Computed values

harmonic transition-state theory on optB88-vdW//rev-vdW-DF2 run on reaction Ru(PhEt)(chd)* + O* → Ru(PhEt)* + cyclo[CH(O)CH2CH2CHCHCH]* on Ru(10-15), PhEt: ethylbenzene, chd: 1,3-cyclohexadiene (remark: the same calculation in rev-vdW-DF2 missed its lab check on barriers; the barrier may be far too high, as the path may not begin at the reactant's lowest pose; the path may not begin at the reactant's pose; DFT didn't follow the whole path) finished: log10 of the backward rate constant in s⁻¹ (300 °C, per site at unit coverages) = -10.6